Simulation summary

1. monoclinic C12H8AgN5O3 (#5), at 4 GPa: MACE-MPA-0+D3(BJ) (machine-learned potential) (remark: doubtful: it relaxed to a cell whose proportions differ from the given one's by over 8%) lowest ω_opt(Γ) (< 0 if imaginary) 12.42 cm⁻¹
2. Mg2Pb2S3Se (Cmm2): GAM lowest ω_opt(Γ) (< 0 if imaginary) 42.95 cm⁻¹
3. hexagonal CaRh3Ga2 (#191): HSE06 lowest ω_opt(Γ) (< 0 if imaginary) 45.52 cm⁻¹
4. orthorhombic Li3NpO4 (#69): SevenNet-l3i5 (machine-learned potential) lowest ω_opt(Γ) (< 0 if imaginary) 77.36 cm⁻¹